{"compound": "orthorhombic Cs₂KRbMg₂Cd₂Sb₄", "space_group": "No. 42", "system": "+2.4% uniaxial deformation along [100], cell otherwise fixed", "method": "PET-OMAD-S (machine-learned potential)", "strain energy [meV atom⁻¹]": 2.513, "axial stress under uniaxial loading (tensile positive) [GPa]": 0.972}